Task: estimate the Boltzmann equation in r²SCAN+rVV10, with Fr's mass set to 132.9 result for orthorhombic FrPbI3 (space group Cmcm) (temperature: 200, mass of: Fr, mass: 132.9).
Answer: orientation-averaged phonon thermal conductivity at 200 K from the Boltzmann transport equation using r²SCAN and a modified mass for one element 0.71 W/(m K), lattice thermal conductivity along the most conductive direction at 200 K (BTE, r2SCAN, atomic mass of one element changed) 0.94 W/(m K), smallest principal component of the lattice thermal conductivity tensor at 200 K from the Boltzmann transport equation with r²SCAN and a modified mass for one element 0.44 W/(m K), lattice thermal conductivity anisotropy κ_max/κ_min at 200 K with one element's mass changed (BTE, r2SCAN) 2.12, mean phonon thermal conductivity of the isotopically pure crystal at 200 K from the Boltzmann transport equation in r2SCAN, with the mass of one element altered 0.71 W/(m K) and mean fractional linewidth ⟨Γ/ω⟩ at T = 200 K from the phonon BTE (r2SCAN, one element assigned a different mass) 3.7 %